DFT results

r2SCAN predicts that Rh3Ni2Cu [P3m1] has a V/N of 13 Å3/atom.